DFT results

Calculations on TlCu2Br3 [Cmcm] with r2SCAN+rVV10 yield a m$_{e}$* along a of 0.51 m0, an electron mass parallel to the c-axis of 0.56 m0 and a m$_{e}$*[010] of 0.75 m0.
Calculations on Ca1 Mg1 Rb2 Sb2 [P-4m2, No. 115] with r2SCAN+rVV10 yield an electron eff. mass (ab plane) of 0.18 m0 and an electron mass parallel to the c-axis of 0.25 m0.
Calculations on Ca2LaBiO6 [P21/c] with r2SCAN meta-GGA yield an electron m* at 7° relative to the a–b plane normal of 0.80 m0, a m$_{e}$*[010] of 0.83 m0 and an electron effective mass in a direction tilted 7 degrees from the a axis of 1.1 m0.
With r2SCAN meta-GGA, we obtain for Nd4Si2O7S3 [I41/amd] an electron eff. mass (ab plane) of 3.4 m0 and an electron mass parallel to the c-axis of 1.1 m0.